{"formula": "Sr₂CaB₂Se₆", "sg": "No. 12", "case": "cell parameters taken from Ba₂CaB₂Se₆", "xc": "GGA-PBEsol", "orientationally averaged effective hole mass (harmonic average) [m_e]": 0.552}
{"formula": "Sr₃Ga₂As₄", "sg": "No. 15", "case": "+0.8% isotropic strain within the (100) plane", "xc": "r²SCAN", "calculated bandgap [eV]": 1.07}
{"formula": "NbMnGa", "sg": "No. 107", "xc": "WC", "remark": "doubtful", "magnetic moment per atom [μ_B/atom]": 0.00}
{"formula": "Co₂PtPd", "sg": "No. 123", "xc": "EAM (force field)", "remark": "without LO-TO splitting", "highest-frequency Γ mode without LO–TO splitting [1/cm]": 254}
{"formula": "Fe₅Ga₂Ge", "sg": "No. 139", "xc": "SevenNet-0 (machine-learned potential)", "C44 [GPa]": 101.8, "VRH Poisson's ratio": 0.338, "polycrystalline P-wave velocity [km s⁻¹]": 5.379, "polycrystalline shear wave velocity [km s⁻¹]": 2.662, "Debye characteristic temperature from elastic data [K]": 386.7}
{"formula": "Zr₂GaB", "sg": "No. 166", "case": "+1% isotropic strain within the (112̄0) plane", "xc": "GGA-PBEsol", "calculated bandgap [eV]": 0.00}
{"formula": "WSn₂S₄Se₂", "sg": "No. 12", "xc": "HSE06", "remark": "doubtful: it includes the strain energy of another functional's geometry", "E_f [eV atom⁻¹]": -0.28}
{"formula": "Mn₃Pt", "sg": "No. 223", "xc": "LDA", "DOS within ~0.2 eV of E_F [states/eV per atom]": 2.060, "DOS spin polarization near E_F [%]": 40.57, "highest spin magnetic moment among all atomic sites [μB]": 2.614, "experiment": "Mn3Pt (Cu3Au type, Pm-3m): ordered moment 3 μB (for Mn, 77 K, atomically ordered)"}
{"formula": "MnFeZrGe₂", "sg": "No. 119", "case": "+1% isotropic strain within the (110) plane", "xc": "PBEsol+DMFT", "max. long-lived d moment (PM state) [μB]": 2.632, "largest instantaneous d-shell magnetic moment [μB]": 2.995}
{"formula": "Pb₂MnWO₆", "sg": "No. 12", "case": "parallel spin alignment", "xc": "LDA", "magnetic moment per atom [μ_B/atom]": 0.46}
{"formula": "NbWMn₄", "sg": "No. 164", "case": "+2% isotropic strain within the (0001) plane", "xc": "r²SCAN", "ε_⊥ (normal to the (0001) plane) [%]": -1.706}
{"formula": "Ta₂Ni₃PdAu₂", "sg": "No. 72", "case": "Ibam ordering, 50% unlike pairs", "xc": "GGA-PBEsol", "calculated bandgap [eV]": 0.00}
{"formula": "SrIn₂O₄", "sg": "No. 166", "xc": "HSE06+D3", "calculated bandgap [eV]": 2.36, "experiment": "SrIn2O4 (tunnel structure, Pnma): band gap 3.6 eV"}
{"formula": "WPt₆Ti₅", "sg": "No. 65", "xc": "GGA-PBEsol", "DOS within ~0.4 eV of E_F [states/eV per atom]": 0.800, "Voigt–Reuss–Hill shear modulus [GPa]": 110.2, "VRH-averaged elastic modulus E [GPa]": 285.5, "VRH Poisson's ratio": 0.296, "polycrystalline P-wave velocity [km s⁻¹]": 5.077, "polycrystalline shear wave velocity [km s⁻¹]": 2.733}
{"formula": "Ca3Ni8In", "sg": "R3m", "case": "at 10 GPa", "xc": "r²SCAN", "V/N [A^3/atom]": 13.6}
{"formula": "MgIn₂ZrN₄", "sg": "No. 25", "xc": "LDA", "remark": "doubtful: it includes the strain energy of another functional's geometry", "E_f [eV atom⁻¹]": -0.97}
{"formula": "HfNiCuAl", "sg": "No. 164", "xc": "GGA-PBEsol", "E_f [eV atom⁻¹]": -0.51}
{"formula": "BaCa2Sn", "sg": "Cmcm", "xc": "BEEF-vdW", "calculated bandgap [eV]": 0.00}
{"formula": "Mg₂Cd₃S₃Te₂", "sg": "No. 160", "xc": "HSE06", "calculated bandgap [eV]": 1.03}
{"formula": "Ta₃V₃N₁₀", "sg": "No. 38", "case": "(001) plane strained biaxially by +1%, remaining dimensions unchanged", "xc": "r²SCAN", "⟨d_NN⟩ [Å]": 1.909, "shortest bond length from Ta to its first coordination sphere [Å]": 2.003, "longest Ta bond length in the first coordination shell [Å]": 2.162}
{"formula": "C₁₀H₁₄MgN₄O₈", "sg": "No. 2", "case": "-0.75% isotropic strain within the (001) plane", "xc": "HSE06+D3", "lattice parameter a [Å]": 5.216, "b-axis length [Å]": 7.232, "lattice parameter c [Å]": 9.575, "mass density [g/cm³]": 1.679, "⟨d_NN⟩ [Å]": 1.140, "shortest bond length from H to its first coordination sphere [Å]": 0.972}
{"formula": "Ta₅CN₄", "sg": "No. 166", "case": "at 6 GPa", "xc": "HSE06", "V/N [A^3/atom]": 10.5}
{"formula": "MnVSe3", "sg": "P21/m", "case": "+2.25% biaxial strain in the (001) plane", "xc": "r²SCAN+rVV10", "magnetic moment per atom [μ_B/atom]": 0.00}
{"formula": "Mg₂RuPdZn", "sg": "No. 44", "xc": "r²SCAN", "DOS within ~0.2 eV of E_F [states/eV per atom]": 0.290}